Calculated properties

Compound, System, Theory, Remark, Total energy relative to the ferroelectric orthorhombic (Pca2_1) film [meV per formula unit]
polar orthorhombic Hf₀.₅Zr₀.₅O₂ (space group 29) with cation-site Be at 3.12% and compensating O vacancies on 1.56% of the O sublattice, "ε_xx = ε_yy = -2% referred to the polar phase's (111) plane, this phase's own lowest-energy orientation, one SQS realization, Zr₁₆Hf₁₅BeO₆₃", r2SCAN+rVV10, not checked against measurements, 0.0
"Ce-substituted Pbca Hf₀.₅Zr₀.₅O₂ (antipolar orthorhombic), Ce/(all cations) = 12.5%", "ε_xx = ε_yy = +2% referred to the polar phase's (111) plane, this phase's own lowest-energy orientation, one SQS realization, Hf₁₄Zr₁₄Ce₄O₆₄", DFT-PBEsol, not checked against measurements, 4.7
P42/nmc tetragonal HfO₂:N (3.12% of anion sites) with charge-compensating V_O (1.56% of O sites), "sharing the in-plane lattice of the polar phase's (111) film at -2% biaxial strain, in the orientation where its own energy is lowest, Hf₃₂O₆₁N₂ computational cell", DFT (LDA), "the same calculation in r2SCAN+rVV10 missed its lab check; the tetragonal cell is distorted, and is tetragonal only on average", 21.3
Ti-doped polar orthorhombic ZrO₂ (Pca2₁) with Ti on 12.5% of cation sites, "ε_xx = ε_yy = 0% referred to the polar phase's (001) plane, this phase's own lowest-energy orientation, one SQS realization, Zr₂₈Ti₄O₆₄", DFT (LDA), not checked against measurements, 0.0
polar orthorhombic ZrO₂ (space group 29) with cation-site Ca at 6.25% and compensating O vacancies on 3.12% of the O sublattice, "ε_xx = ε_yy = +2% referred to the polar phase's (001) plane, this phase's own lowest-energy orientation, one SQS realization, Zr₃₀Ca₂O₆₂", DFT-r2SCAN, not checked against measurements; the polar phase is strongly distorted, -18.8
antipolar orthorhombic (Pbca) HfO2 with Al on 12.5% of the cation sites and compensating vacancies on 3.12% of the O sites, "clamped to the polar phase's (001) plane at 0% biaxial strain, in its own lowest orientation, one quasi-random Hf28Al4O62 cell", HSE06 on r2SCAN+rVV10 geometries, not checked against measurements; a more distorted form of the stress-free polar phase is lower, 17.5
Hf₀.₅Zr₀.₅O₂ with the monoclinic P21/c structure and 6.25% cationic substitution by Sn, "ε_xx = ε_yy = 0% referred to the polar phase's (111) plane, this phase's own lowest-energy orientation, one SQS realization, Hf₁₅Zr₁₅Sn₂O₆₄", DFT-r2SCAN, not checked against measurements; the monoclinic phase is strongly distorted, 11.8
antipolar orthorhombic (Pbca) ZrO2 with uncompensated vacancies on 1.56% of the O sites, "clamped to the polar phase's (001) plane at +2% biaxial strain, in its own lowest orientation, Zr32O63 cell", r2SCAN+rVV10, not checked against measurements, -18.9
monoclinic polymorph of ZrO₂ (space group P21/c), "epitaxially strained to the (011) plane of the polar phase at +3% biaxial strain, in its own lowest-energy orientation", DFT-PBEsol, not checked against measurements, -26.7
Ti-doped polar orthorhombic HfO₂ (Pca2₁) with Ti on 6.25% of cation sites, "ε_xx = ε_yy = -2% referred to the polar phase's (111) plane, this phase's own lowest-energy orientation, one SQS realization, Hf₃₀Ti₂O₆₄", DFT-PBEsol, not checked against measurements, -0.4
barium-doped tetragonal Hf₀.₅Zr₀.₅O₂ (space group P42/nmc) with Ba on 3.12% of its cation sites and compensating vacancies on 1.56% of its O sites, "ε_xx = ε_yy = +1% referred to the polar phase's (001) plane, this phase's own lowest-energy orientation, one SQS realization, Zr₁₆Hf₁₅BaO₆₃", DFT (LDA), "the same calculation in r2SCAN+rVV10 missed its lab check; the tetragonal cell is distorted, and is tetragonal only on average", 54.7
antipolar Pbca phase of ZrO₂ with La substituted on 6.25% of the cation sites and 1.56% of the O sites vacant for charge compensation, "ε_xx = ε_yy = +2% referred to the polar phase's (111) plane, this phase's own lowest-energy orientation, one SQS realization, Zr₃₀La₂O₆₃", r2SCAN+rVV10, not checked against measurements, -5.1
antipolar orthorhombic (Pbca) Hf0.5Zr0.5O2 with uncompensated vacancies on 1.56% of the O sites, "clamped to the polar phase's (111) plane at -2% biaxial strain, in its own lowest orientation, one quasi-random Hf16Zr16O63 cell", HSE06 on r2SCAN+rVV10 geometries, not checked against measurements, -17.6
yttrium-doped tetragonal Hf₀.₅Zr₀.₅O₂ (space group P42/nmc) with Y on 12.5% of its cation sites and compensating vacancies on 3.12% of its O sites, "ε_xx = ε_yy = 0% referred to the polar phase's (111) plane, this phase's own lowest-energy orientation, one SQS realization, Hf₁₄Zr₁₄Y₄O₆₂", DFT-PBEsol, "the same calculation in r2SCAN+rVV10 missed its lab check; the tetragonal cell is distorted, and is tetragonal only on average", -19.9
tetragonal (P42/nmc) HfO2 with Mg on 6.25% of the cation sites and compensating vacancies on 3.12% of the O sites, "clamped to the polar phase's (111) plane at 0% biaxial strain, in its own lowest orientation, one quasi-random Hf30Mg2O62 cell", r2SCAN+rVV10, "this method missed its lab check; the tetragonal cell is distorted, and is tetragonal only on average", 18.1
polar orthorhombic ZrO₂ (space group 29) with cation-site La at 12.5% and compensating O vacancies on 3.12% of the O sublattice, "ε_xx = ε_yy = 0% referred to the polar phase's (001) plane, this phase's own lowest-energy orientation, one SQS realization, Zr₂₈La₄O₆₂", DFT-PBEsol, not checked against measurements; the polar phase is strongly distorted; the best-oriented polar phase is strongly distorted, 0.0
Ce-doped polar orthorhombic ZrO₂ (Pca2₁) with Ce on 12.5% of cation sites, "ε_xx = ε_yy = -2% referred to the polar phase's (001) plane, this phase's own lowest-energy orientation, one SQS realization, Zr₂₈Ce₄O₆₄", DFT (LDA), not checked against measurements, -24.5
polar orthorhombic HfO₂ (space group 29) with cation-site Sc at 6.25% and compensating O vacancies on 1.56% of the O sublattice, "ε_xx = ε_yy = +2% referred to the polar phase's (001) plane, this phase's own lowest-energy orientation, one SQS realization, Hf₃₀Sc₂O₆₃", DFT (LDA), not checked against measurements, -14.1
Hf₀.₅Zr₀.₅O₂ in the polar orthorhombic (Pca2₁) phase with anion-site N (3.12%) and compensating vacancies on 1.56% of the O sites, "ε_xx = ε_yy = 0% referred to the polar phase's (001) plane, this phase's own lowest-energy orientation, one SQS realization, Hf₁₆Zr₁₆O₆₁N₂", DFT (LDA), not checked against measurements, 0.0
polar orthorhombic HfO₂ (space group 29) with cation-site Lu at 6.25% and compensating O vacancies on 1.56% of the O sublattice, "ε_xx = ε_yy = 0% referred to the polar phase's (001) plane, this phase's own lowest-energy orientation, one SQS realization, Hf₃₀Lu₂O₆₃", DFT-PBEsol, not checked against measurements, 0.0